DFT results

rhombohedral TiGeCl₆ (101̄1) surface (R3, no. 146) by r2SCAN+rVV10 => surface energy 0.19 J/m^2
monoclinic NbO₂ (C2/m, no. 12) by r2SCAN+rVV10 => net spin moment 0.00 μB per atom
V2SiO4 (Fd-3m), temperature: 300, mass of: Si, mass: 72.6 by Boltzmann equation in r2SCAN+U, with Si's mass set to 72.6 => r2SCAN+U BTE mode-averaged phonon linewidth normalized by frequency at 300 K with mass substitution on one element 0.68 %, interband tunnelling share of the lattice thermal conductivity at 300 K (Boltzmann equation, r²SCAN+U, modified mass for one element) 1.95 %, four-phonon scattering fraction for heat-carrying phonons at 300 K (BTE, r2SCAN+U, one element's mass changed) 6.9 %, mean free path above which phonons carry half of the heat at 300 K (Boltzmann transport equation, r²SCAN+U, altered mass for one element) 87.9 nm
Tl2Sb2O(PO4)2 (P21212) by G0W0 with spin-orbit coupling => computed band gap E_g 4.84 eV
InHf₂C MAX phase (P6₃/mmc, no. 194) by r2SCAN meta-GGA => shear modulus 102 GPa, elastic modulus 246 GPa
rhombohedral Ag₂F (R3̄m, no. 166), spin-orbit: if heavy by r2SCAN meta-GGA => r2SCAN resistivity of a square wire of width 8 nm at 300 K, including any spin-orbit correction 23.4 μΩ-cm
monoclinic Ru₄ThAs₁₀P₂ (C2/m, no. 12) by DFT (PBEsol) => ρ 8.09 g/cc, energy relative to competing phases 18 meV/atom
rhombohedral GeTe (R3̄m, no. 166) by r2SCAN meta-GGA => net spin moment 0.00 μB per atom
Zr5AlSi2N (C2/c), spin-orbit: if heavy by phonons alone in r2SCAN, at 300 K => resistivity due to electron-phonon scattering at 300 K 115.37 μΩ-cm, electronic mean free path ℓ at T = 300 K 3.2 nm
tetragonal Th₄As₅S₃ (P4mm, no. 99) by r2SCAN+rVV10 => net spin moment 0.00 μB per atom
cubic Bi₂O₃ (I4̄3d, no. 220) by DD-RSH-CAM with spin-orbit coupling => computed smallest vertical gap relative to the band gap E_g, both from DD-RSH-CAM 0.00 eV
orthorhombic CoYC (102) surface (Pmmm, no. 47) by r2SCAN meta-GGA => WF 2.72 eV